First-principles data

anatase O2Ti [#141], N incorporated on the O sublattice (N(O)), charge +2, spin 1/2, about Cs symmetry, nucleus: Ti with 5 O at 1.84 to 2.09 Å and 1 N at 1.97 Å, 1.97 Å from the atom with the most spin | r2SCAN on HSE06 geometries (remark: this charge is never the stable one) | ⁴⁷Ti quadrupolar coupling constant 31.5 MHz | atomic spin population (Voronoi partitioning) -0.023 electrons